Calculated properties

Crystal; Symmetry; Method; Atomic volume [A^3/atom]
BiGe2Sb3Se3Te5; Cm, No. 8; PET-OMat-S (machine-learned potential); 32.7